r2SCAN+D3(BJ) gives a sheet of triclinic H₃CdSI₃ (space group No. 1) (number of layers: 1) an enthalpy of formation of -0.43 eV atom⁻¹.
DFT (r2SCAN) gives the tetragonal GdNi₄As₂ (100) surface (space group No. 136) (thickness t = 14.4 Å) a surface energy σ of 1.63 J/m2.
hybrid DFT (HSE06) gives Sb substituting for Si in Cu2HgSiS3Te (space group Cm) (1 in 4) (remark: doubtful: a missing or small moment may come from starting with too little spin, or none) a computed widest DOS gap near the Fermi level EF of 0.651 eV and a computed HOMO-LUMO gap of 0.000 eV.
DFT-LDA gives the trigonal Sn₃Sb₂Se₆ (101̄1) surface (space group No. 162) (thickness t = 9.3 Å) a valence band maximum below the vacuum level of 4.11 eV.
DFT-LDA gives orthorhombic SnCSi₆ (space group No. 24) (remark: doubtful: it includes the strain energy of another functional's geometry) an enthalpy of formation of 0.19 eV atom⁻¹.
DFT (r2SCAN) predicts that the neutral lithium self-interstitial in rhombohedral LiLa₂FeO₆ (space group No. 148) (40-atom supercell) (remark: not the ground state) has a net spin magnetic moment per cell of 11 Bohr magnetons and a largest local magnetic moment (spin contribution) of 2.417 Bohr magnetons.
mBEEF gives Co2Ga2Sn (space group P-3m1) a density of states within about 0.4 eV of the Fermi energy of 0.715 states/eV per atom.
DFT (r2SCAN) gives a sheet of TeSe2 a CBM depth below vacuum of 3.72 eV.
DFT (PBEsol) predicts that the (110) surface of V3W (space group Fm-3m) (10.6 Å film) has a work function φ of 4.87 eV.
BEEF-vdW gives a neutral Cu-on-Au antisite (11-fold site) in Au7CuAl2 (space group I4/mmm) (30-atom cell, from the pure elements) (remark: doubtful: it includes the strain energy of another functional's geometry) an E_f of 0.11 eV.
DFT (PBEsol) predicts that the trigonal Co₂BiO₆ (112̄0) surface (space group No. 162) (thickness t = 4.9 Å) has a work function φ of 6.31 eV.
BEEF-vdW predicts that the cubic MgScRhZn (110) surface (space group No. 216) (thickness t = 6.8 Å) has a density of states within about 0.2 eV of the Fermi energy of 0.772 states/eV per atom.
hybrid DFT (HSE06) gives gallium on the aluminum site (14-fold site) in tetragonal PtNi₂Al₃ (space group No. 123) (1 of 12 replaced) a density of states within about 0.4 eV of the Fermi energy of 0.299 states/eV per atom.
DFT-LDA gives the tetragonal FePt₂Ni (100) surface (space group No. 119) (thickness t = 9.3 Å) a magnetic moment of 1.08 μ_B/atom.
optB88-vdW gives the tetragonal YAg₂GaAl (100) surface (space group No. 129) (thickness t = 8.3 Å) (remark: doubtful: it includes the strain energy of another functional's geometry) a surface energy σ of 1.32 J/m2.
hybrid DFT (HSE06) gives a neutral missing tungsten atom (site 3 of 4) in monoclinic Ta₂NbW₄ (space group No. 8) (supercell size: 28 atoms, reference: pure elements) (remark: doubtful: it includes the strain energy of another functional's geometry) an E_f of 4.47 eV.
vdW-DF-cx gives a neutral missing lanthanum atom in CsCl-type LaIn (space group No. 221) (32-atom supercell) a density of states within about 0.4 eV of the Fermi energy of 0.796 states/eV per atom.
DFT (PBEsol) predicts that the (110) surface of Zr2CoNiSb2 (space group I-42d) (6.4 Å film) has a density of states within about 0.2 eV of the Fermi energy of 0.514 states/eV per atom.
DFT (PBEsol) gives nickel on the silver site (site 3 of 5) in trigonal Ag₅In₃ (space group No. 156) (1 of 20 replaced) a ΔE_sub of 1.03 eV.
PBEsol+D3(BJ) predicts that a sheet of trigonal CdI₂ (space group No. 164) (3-layer stack) has a CBM depth below vacuum of 4.04 eV.
DFT (PBEsol) predicts that tungsten on the vanadium site (site 2 of 4) in monoclinic HfTa₃V₄C₈ (space group No. 6) (1 of 8 replaced) has a ΔE_sub of 0.99 eV.
DFT-LDA gives a neutral missing zirconium atom (site 1 of 2) in orthorhombic Zr₃NbC₄ (space group No. 65) (supercell size: 32 atoms, reference: pure elements) (remark: doubtful: it includes the strain energy of another functional's geometry) an E_f of 8.37 eV.
DFT (PBEsol) predicts that V3WAl2C2 (space group P3m1) has a density of states within about 0.4 eV of the Fermi energy of 0.557 states/eV per atom.
r2SCAN+SOC predicts that NbW2Mo (space group Fm-3m) has a density of states within about 0.2 eV of the Fermi energy of 0.384 states/eV per atom and a Fermi-surface average of vF of 7.704 10⁵ m/s.
DFT (PBEsol) predicts that the (100) surface of HoMn2Si2 (space group I4/mmm) (3.8 Å film) has a density of states within about 0.2 eV of the Fermi energy of 1.461 states/eV per atom, a spin polarisation of the electronic states near the Fermi level of -56.91 % and a largest local magnetic moment (spin contribution) of 3.545 Bohr magnetons.
OFR2 predicts that tetragonal NdCo₂As₂ (space group No. 139) has a magnetic moment of 0.99 μ_B/atom.
r2SCAN+SOC gives W substituting for Sc in ScNiZn4 (space group Pmma) (1 in 4) a density of states within about 0.4 eV of the Fermi energy of 0.415 states/eV per atom.
MACE-MPA-0 (machine-learned potential) predicts that hexagonal Ca₃InO (space group No. 194) has a bulk modulus B of 36 GPa.
optB88-vdW predicts that the orthorhombic LaPdSn (001) surface (space group No. 62) (thickness t = 7.9 Å) (remark: doubtful: it includes the strain energy of another functional's geometry) has a surface energy σ of 1.33 J/m2.
DFT (PBEsol) predicts that erbium on the tin site in stannite Cu₂CdSnS₄ (1 of 4 replaced) (remark: doubtful) has a net spin magnetic moment per cell of 2.942 Bohr magnetons and a largest local magnetic moment (spin contribution) of 2.680 Bohr magnetons.
DFT (r2SCAN) predicts that a neutral Si vacancy in Hf4SiN2 (space group Cmcm) (42-atom cell) has an average outward movement of the atoms coordinating the defect site of -0.079 angstrom and a max. displacement of host atoms of 0.166 angstrom.
DFT (PBEsol) gives monoclinic Pb₈Sn₂Se₆TeS₃ (space group No. 6) an average distance between Te and its 6 nearest neighbours of 3.143 angstrom and an average distance between S and its 6 nearest neighbours of 2.981 angstrom.